Q: What does r2SCAN give for Ba6Cs3Ge2Cl7 (#162)?
A: The magnetic moment is 0.00 μB/atom.

Task: estimate the r2SCAN result for VFeCs2O5 (#74).
Answer: magnetic moment 0.00 μB/atom

Task: estimate the r2SCAN+rVV10 result for CoHf2SbTe2 (R3m).
Answer: magnetic moment 0.00 μB/atom

Q: What does r2SCAN+U give for NiFe2O4 (Pmma)?
A: The magnetic moment is 0.00 μB/atom.
In experiments on NiFe2O4 (spinel, Fd-3m), the saturation moment per atom is 0.343 μB.